Calculated properties

ScTl<sub>2</sub>InBr<sub>6</sub> [R3], neutral scandium-on-thallium antisite defect (site 2 of 2), 30 atoms per supercell; r2SCAN (remark: doubtful: the run may have ended in a false, metastable or unconverged electronic or spin state); total spin magnetic moment of the cell: 2 μ_B; maximum atom-resolved spin moment: 0.578 μ_B
CdHg<sub>2</sub>Zn<sub>2</sub>Se<sub>5</sub>(010) surface [Imm2], 8.3 Å thick film; HSE06; calculated electronic band gap: 1.67 eV
InGaTe(11-20) surface [P3m1], 10.4 Å thick film; LDA; electron work function: 4.13 eV
Sn<sub>5</sub>Ge<sub>5</sub>Si<sub>2</sub> [Pm], aluminum-on-germanium substitution (next to 2 Ge and 2 Sn), substitution level 1/10; r2SCAN+SOC (remark: doubtful: it includes the strain energy of another functional's geometry); energy of substitution: 0.10 eV
MnPt<sub>3</sub> [P6<sub>3</sub>/mmc]; PBEsol+DMFT; max. long-lived d moment (PM state): 3.881 μ_B; maximum equal-time d-shell moment: 4.000 μ_B
Mg3BN3 [P63/m], neutral B-on-N antisite, 28-atom cell; PBEsol; calculated energy gap between occupied and unoccupied states: 0.206 eV
Ca<sub>2</sub>Pd<sub>7</sub>GaP<sub>3</sub> [I-4m2]; r2SCAN+D3(BJ); density of states within about 0.4 eV of the Fermi energy: 0.376 states/eV per atom
HfZr2S6 [R-3], Nb substituting for Hf, 1 in 4; HSE06+D3(BJ) (remark: doubtful: it includes the strain energy of another functional's geometry); energy of substitution: 2.79 eV
K<sub>2</sub>ICl [P4/mmm]; PBEsol; highest Γ-point phonon frequency of the simulation cell: 149.1 cm^-1; enthalpy of mixing ΔH<sub>mix</sub> from the Fm-3m end members KCl and KI: 51.17 meV per atom
NbNi<sub>2</sub>Al(110) surface [P4/mmm], 13.7 Å thick film; HSE06; electron work function: 4.39 eV
YGa<sub>3</sub>Al<sub>2</sub>(11-20) surface [P-3m1], 4.5 Å thick film; vdW-DF-C09 (remark: doubtful); density of states within about 0.2 eV of the Fermi energy: 0.641 states/eV per atom
NaAg<sub>3</sub>TiTe<sub>4</sub> [P-43m], manganese-on-silver substitution, substitution level 1/12; r2SCAN; total spin magnetic moment of the cell: 4 μ_B; maximum atom-resolved spin moment: 4.304 μ_B
TiAu2Ga [P4/mmm]; PBEsol+SOC; magnetization M: 0.19 Bohr magnetons per atom
Hf<sub>2</sub>Ti<sub>4</sub>PdSb [Pm]; PBEsol; K<sub>0</sub>: 133 GPa
Fe<sub>2</sub>Co<sub>3</sub>Pt<sub>5</sub> [P4/mmm]; r2SCAN; density of states within about 0.2 eV of the Fermi energy: 0.681 states/eV per atom; spin polarisation in the vicinity of the Fermi level: -58.25 %; maximum atom-resolved spin moment: 3.266 μ_B
Ca<sub>2</sub>Pt<sub>2</sub>In<sub>3</sub>Sn [Cm], zirconium-on-calcium substitution (next to 8 In, 3 Pt and 2 Sn), substitution level 1/8; PBEsol; energy of substitution: 1.00 eV
MnFeAl<sub>2</sub> [Cmcm], neutral iron vacancy, 32 atoms per supercell; PBEsol (remark: doubtful: the result may have an error that comes from the set-up or the analysis); mean outward displacement of first-shell atoms from the defect site: 0.021 Å
V<sub>4</sub>O<sub>2</sub>H<sub>7</sub>F [P1]; HISS (remark: doubtful); conduction-band effective mass: 2.16 m_e
Mo<sub>3</sub>N<sub>2</sub> [R-3m], phosphorus-on-nitrogen substitution, substitution level 1/14; r2SCAN; a-axis lattice constant: 2.878 Å; cell parameter along the c axis: 24.01 Å; ⟨d<sub>NN</sub>⟩ (dopant site, 6-fold coordination): 2.321 Å; lattice volume change on a per-atom basis: 2.478 %
iridium monoboride [P6<sub>3</sub>/mmc], neutral interstitial hydrogen, iridium-rich, 32 atoms/cell; HSE06 (remark: doubtful: it includes the strain energy of another functional's geometry); formation energy: 2.20 eV
CsAcS<sub>2</sub>(11-20) surface [R-3m], 4.4 Å thick film; HLE17; E<sub>vac</sub> − E<sub>CBM</sub>: 1.97 eV
InSbSe [Cm]; PBEsol+D3(BJ); harmonic mean of the directional hole effective masses: 0.625 m_e
FeAuZn [P4/nmm]; PBEsol; density of states within about 0.4 eV of the Fermi energy: 0.639 states/eV per atom; spin polarisation in the vicinity of the Fermi level: -13.82 %; maximum atom-resolved spin moment: 2.181 μ_B
NbW3S7Se [P3m1], P substituting for S (site 6 of 7), 1 in 21; r2SCAN+D3(BJ); density of states within about 0.4 eV of the Fermi energy: 0.285 states/eV per atom